DFT results

Within r2SCAN+rVV10, Pt2IrO6 (space group C2/m) is found to have a bulk over shear modulus of 1.76, a longitudinal sound speed of 3.99 km/s, a transverse sound speed of 2.27 km/s, a mean sound speed of 2.52 km/s, a Debye temperature of 331 K and a minimum lattice thermal conductivity of 0.92 W/(m K).

FeMnSi (space group #156) was studied in r2SCAN, where its net moment equals 0.33 μB per atom.

C4H6O3 (space group #14) was studied in r2SCAN+rVV10, where its bulk modulus equals 14 GPa.

SnPd7Sb2Te2 (space group #139) was studied in r2SCAN, where its field gradient Vzz (Te) equals -14.0 ×10²¹ V/m² and its field gradient's asymmetry (Te) equals 0.00.